* N1 Zn3 Zr3 (Fd-3m), Au substituting for Zn (12-fold site), 1 out of 12: r2SCAN meta-GGA substitutional energy -0.49 eV
* monoclinic WO3 (P21/c), Zr substituting for W (site 2 of 2), 1 in 8: DFT-LDA (remark: doubtful: it includes the strain energy of another functional's geometry) substitutional energy 1.21 eV
* Te2 Zr3 (I4/mmm), Se substituting for Te, 1 out of 10: r2SCAN meta-GGA (remark: doubtful: it includes the strain energy of another functional's geometry) substitutional energy -0.84 eV
* Cu1 Hf4 Ir3 (I4/mmm), Mn substituting for Ir (8-fold site), 1 out of 12: r2SCAN meta-GGA (remark: doubtful) substitutional energy 1.81 eV